Calculated properties

Formula & Case & Theory & Remark & F binding energy for a Fermi level at the top of the Si valence band, measured from interstitial F lying 6.5 Å into the Si (positive means bound) [eV] & E$_b$ (relative to F_i at 6.5 Å depth in Si, E$_F$ = E$_V$ + E$_g$/2 of Si, positive if bound) [eV] & Energy released on capture of an interstitial F atom from 6.5 Å inside the Si (E$_C$ − E$_F$ = 0 in Si) [eV] \\
\hline
Si dangling bond (backed by two Si and one O) with added F near the interface of HfO2/SiO2 on Si(001) & in the silicon, 0.6 Å away from interface 1 with SiO$_2$, top (001) face & r2SCAN & one site in one model; the site was built around H, so may be tight; a lower structure may be missing; not checked against measurements & 2.78 & 3.28 & 3.37 \\